{"compound": "Au5Cu4Pd", "space_group": "P4/mmm", "method": "r²SCAN", "enthalpy of formation [eV atom⁻¹]": -0.07}
{"compound": "Rh3Hf2Sc2", "space_group": "R-3m", "method": "r²SCAN", "enthalpy of formation [eV atom⁻¹]": -0.86}
{"compound": "Cu2CaSr3O6", "space_group": "Cm", "method": "r²SCAN", "enthalpy of formation [eV atom⁻¹]": -2.33}
{"compound": "antiperovskite RhMn3N", "method": "r²SCAN", "enthalpy of formation [eV atom⁻¹]": -0.51}
{"compound": "Ba5Ca7", "space_group": "Pmm2", "method": "r²SCAN", "enthalpy of formation [eV atom⁻¹]": 0.02}
{"compound": "Ir2Sr3Sb4", "space_group": "C2/m", "method": "r²SCAN+rVV10", "enthalpy of formation [eV atom⁻¹]": -0.75}
{"compound": "Fe2Cr3V4", "space_group": "P-3m1", "method": "r²SCAN", "enthalpy of formation [eV atom⁻¹]": -0.02}
{"compound": "ZrLa2N2S2", "space_group": "I4/mmm", "method": "r²SCAN", "enthalpy of formation [eV atom⁻¹]": -2.14}
{"compound": "La4CSb2", "space_group": "I4/mmm", "method": "r²SCAN+rVV10", "enthalpy of formation [eV atom⁻¹]": -0.93}
{"compound": "CuPt6Mo", "space_group": "P4/mmm", "method": "r²SCAN", "enthalpy of formation [eV atom⁻¹]": -0.24}
{"compound": "TcNa2O4", "space_group": "Fd-3m", "method": "r²SCAN", "enthalpy of formation [eV atom⁻¹]": -1.79}
{"compound": "Al2ScSi", "space_group": "I4/mmm", "method": "r²SCAN", "enthalpy of formation [eV atom⁻¹]": -0.40}
{"compound": "Pu2ScTl3S6", "space_group": "C2/m", "method": "r²SCAN+rVV10", "enthalpy of formation [eV atom⁻¹]": -1.54}
{"compound": "Mn5Ge", "space_group": "Cmmm", "method": "r²SCAN", "enthalpy of formation [eV atom⁻¹]": -0.09}
{"compound": "IrNiBaP2", "space_group": "I-4m2", "method": "r²SCAN", "enthalpy of formation [eV atom⁻¹]": -0.90}
{"compound": "NpInPbCl6", "space_group": "P-31c", "method": "r²SCAN+rVV10", "enthalpy of formation [eV atom⁻¹]": -1.73}
{"compound": "AlGaAuCa", "space_group": "Cmc2_1", "method": "r²SCAN", "enthalpy of formation [eV atom⁻¹]": -0.62}
{"compound": "ScWFe4", "space_group": "F-43m", "method": "r²SCAN", "enthalpy of formation [eV atom⁻¹]": 0.07}
{"compound": "WZrLi2N4", "space_group": "Pmn2_1", "method": "r²SCAN", "enthalpy of formation [eV atom⁻¹]": -1.11}
{"compound": "Ta3NbMn2", "space_group": "P4/mmm", "method": "r²SCAN", "enthalpy of formation [eV atom⁻¹]": -0.04}
{"compound": "C17H23NO4", "space_group": "P1", "method": "r²SCAN+rVV10", "enthalpy of formation [eV atom⁻¹]": -0.20}
{"compound": "Sc2Ni21B6", "space_group": "Fm-3m", "method": "r²SCAN", "enthalpy of formation [eV atom⁻¹]": -0.36}
{"compound": "Ir2RuCo2", "space_group": "C2/m", "method": "r²SCAN", "enthalpy of formation [eV atom⁻¹]": 0.09}
{"compound": "Fe2ZrSiP", "space_group": "I4mm", "method": "r²SCAN", "enthalpy of formation [eV atom⁻¹]": -0.69}
{"compound": "Rh2V2C", "space_group": "R-3m", "method": "r²SCAN", "enthalpy of formation [eV atom⁻¹]": -0.45}
{"compound": "SnAl2Ce2", "space_group": "Cmcm", "method": "r²SCAN", "enthalpy of formation [eV atom⁻¹]": -0.60}
{"compound": "Cu2PtSc", "space_group": "I4/mmm", "method": "r²SCAN", "enthalpy of formation [eV atom⁻¹]": -0.62}
{"compound": "KH7C3O3", "space_group": "C2/m", "method": "r²SCAN+rVV10", "enthalpy of formation [eV atom⁻¹]": -0.69}
{"compound": "CdPb3Cl8", "space_group": "C222", "method": "r²SCAN+rVV10", "enthalpy of formation [eV atom⁻¹]": -1.36}
{"compound": "AgP3O8", "space_group": "C2/m", "method": "r²SCAN", "enthalpy of formation [eV atom⁻¹]": -1.91}
{"compound": "SnBiSr2S5", "space_group": "Cmc2_1", "method": "r²SCAN+rVV10", "enthalpy of formation [eV atom⁻¹]": -1.32}
{"compound": "β-rubidium oxalate", "method": "r²SCAN", "enthalpy of formation [eV atom⁻¹]": -1.66}